At the DFT-LDA level, CdMnSe<sub>2</sub> (space group Pm, no. 6) (+1% biaxial strain in the (100) plane) (remark: doubtful) shows a directional harmonic mean hole mass ⟨1/m<sub>h</sub>*⟩⁻¹ of 0.375 mₑ.

According to GGA-PBEsol, Ga<sub>2</sub>Al<sub>2</sub>P<sub>3</sub>As (space group Amm2, no. 38) (+5.4% shear strain between [001] and [010]) has a directional harmonic mean hole mass ⟨1/m<sub>h</sub>*⟩⁻¹ of 0.268 mₑ, an energy relative to the unstrained structure of 11.45 meV/atom and a shear stress of 3.249 GPa.

According to RPBE, TaNbO<sub>5</sub> (space group Pmc2<sub>1</sub>, no. 26) (+1.5% biaxial strain in the (010) plane) (remark: doubtful) has a directional harmonic mean hole mass ⟨1/m<sub>h</sub>*⟩⁻¹ of 4.828 mₑ.

At the DFT-LDA level, B3PSb2 (space group P3m1) (+1% biaxial strain in the (0001) plane) shows a directional harmonic mean hole mass ⟨1/m<sub>h</sub>*⟩⁻¹ of 0.237 mₑ.